First-principles data

Compound  Symmetry  System  Functional  Remark  Result
Lu3ScIn2F14  Imm2  -  HSE06  -  E_onset (α = 10 μm⁻¹) 5.550 eV; reflectance at 589 nm 5.846 %; n(589 nm) 1.638; imaginary part of the refractive index at 589 nm 0.000; n(193 nm) 1.765; imaginary part of the refractive index at 193 nm 0.942
FeCo₂SiGe  Pmma  -  PBEsol  -  avg. distance from Si to its 6 NNs 2.400 Å
intermetallic SrAg₈Ga₄  C2/m  -  HSE12s  -  near-Fermi-level density of states (DOS, window half-width ≈ 0.4 eV) 0.263 states/eV per atom
LiAgAl₂S₄ (lithium silver aluminum sulfide)  I4̄2m  neutral Al-on-Ag antisite, 40-atom cell  HSE06  -  computed largest E_g near the Fermi energy 1.996 eV; computed HOMO-LUMO energy gap ΔE_HL 1.419 eV
SrPS₃  P2₁/c  Sn-for-P substitution, 25% Sn  rMGGAC  -  total magnetic moment per cell 1 μ_B; maximum local spin moment 0.115 μ_B
Zn3S2Te  P63mc  (10-10) surface, 6.8 Å film  r2SCAN  -  specific surface energy 0.60 J/m^2
intermetallic TaMo  P4/nmm  neutral Mo-on-Ta antisite (next to 5 Mo and 9 Ta), 32-atom cell  HSE06  -  near-Fermi-level density of states (DOS, window half-width ≈ 0.4 eV) 0.560 states/eV per atom
intermetallic MnFeAu₄Pd₃  Cm  -  PET-OMat-S (machine-learned potential)  -  S-wave velocity of the polycrystalline material 1.689 km s⁻¹; Debye characteristic temperature from elastic data 224.6 K
intermetallic V₄NiPd₂  Cmmm  -  HISS+SOC  -  near-Fermi-level density of states (DOS, window half-width ≈ 0.4 eV) 0.646 states/eV per atom; alloy formation enthalpy from the P6/mmm parent compounds V₄Ni₃ and V₄Pd₃ 2.1 meV per atom
KBr₃ (potassium bromide)  R3̄m  neutral K-site vacancy, 32-atom cell  r2SCAN  -  mean outward relaxation of the nearest neighbours around the defect -0.082 Å; displacement d_max of the most displaced host atom 0.084 Å
PdNi₂S₄ (palladium nickel sulfide)  I4₁/amd  neutral S-site vacancy, 28-atom cell, from the pure elements  HSE06  doubtful: it includes the strain energy of another functional's geometry  energy of formation 0.74 eV
InGaAlP3  Cc  -  PBEsol  -  atomic volume 21.8 A^3/atom